When O10 P3 Sn2 in Cm is calculated with MACE-MPA-0 (machine-learned potential) (remark: doubtful: it relaxed to a cell whose proportions differ from the given one's by over 8%), the lowest optical phonon at the zone centre (negative if imaginary) is 25.30 cm⁻¹.
When B3 N4 Sb1 in Amm2 is calculated with GFN1-xTB (tight binding), the lowest optical phonon at the zone centre (negative if imaginary) is 39.92 cm⁻¹.
When carbon dioxide in P42/mnm is calculated with HSE06+D3, the lowest optical phonon at the zone centre (negative if imaginary) is 88.38 cm⁻¹.
We ran SevenNet-0 (machine-learned potential) on Ag7Ga3 in C2/m and found that its lowest optical phonon at the zone centre (negative if imaginary) is 24.02 cm⁻¹.
When I6 K1 Mn1 Sn1 Tl1 in R3 is calculated with PET-OMat-S (machine-learned potential), the lowest optical phonon at the zone centre (negative if imaginary) is 27.37 cm⁻¹.
We ran PET-OMat-S+D3(BJ) (machine-learned potential) on C6H6N2O2Te in P-1 and found that its lowest optical phonon at the zone centre (negative if imaginary) is 39.28 cm⁻¹.
We ran PET-OMat-S (machine-learned potential) on Cs2 Na2 Ni1 Pd1 Se4 in Pmm2 and found that its lowest optical phonon at the zone centre (negative if imaginary) is -45.99 cm⁻¹.
We ran PET-MAD-S 1.6+D3(BJ) (machine-learned potential) on ordered Mg0.5Cd0.5Se0.75Te0.25 in C2 and found that its lowest optical phonon at the zone centre (negative if imaginary) is 49.37 cm⁻¹.
When N2 Sc3 Sn1 in P63/mmc is calculated with HSE06 hybrid DFT, the lowest optical phonon at the zone centre (negative if imaginary) is 61.86 cm⁻¹.
We ran SevenNet-0 (machine-learned potential) on C3 Hf3 N2 Ta2 in I4/mmm and found that its lowest optical phonon at the zone centre (negative if imaginary) is 59.74 cm⁻¹.
We ran PET-MAD-S 1.6 (machine-learned potential) on Au2 Ba2 Hf1 S5 in C2/m and found that its lowest optical phonon at the zone centre (negative if imaginary) is 18.97 cm⁻¹.
When In3 Li1 Sb2 Te2 in P-4m2 is calculated with DFT (PBEsol), the lowest optical phonon at the zone centre (negative if imaginary) is 33.10 cm⁻¹.